Calculations on N on O's site next to N on O's site in HfO2 [Pca21] (in its lowest form at each charge) with DD-r2SCAN (remark: the spin is unsure; a doubtful electronic state; not checked against measurements) yield a relaxation volume for q = +2, E$_F$ at the VBM of 7.0 Å3, a V$_{rel}$ (q = +2, E$_F$ = CBM) of 10.6 Å3, a biaxial strain coefficient of the formation energy ((001) plane, tensile strain positive) in charge state +2, Fermi energy at the valence-band maximum of -99 meV/% and a linear coefficient of E$_f$(ε) for uniaxial stress in the [100] direction, ε > 0 in tension, charge state +2, ε$_F$ at the VBM of -20 meV/%.
With r2SCAN meta-GGA, we obtain for a defect pair of a substitutional Ga impurity at the Si site and the O interstitial in 4H-SiC [P6$_3$mc] (global-minimum configuration found for each charge state) (remark: not checked against measurements) a relaxation volume ΔV$_{rel}$ of the 0 charge state of 14.5 Å3, a dE_f/dε for biaxial strain in the (001) plane, tension positive, q = 0 of -310 meV/%, a strain derivative of the defect formation energy for uniaxial stress along [100] (tensile strain positive), charge state 0, minimum over defect orientations of -150 meV/% and a highest slope of formation energy vs. tensile strain among defect orientations, uniaxial stress along [100], charge 0 of -73 meV/%.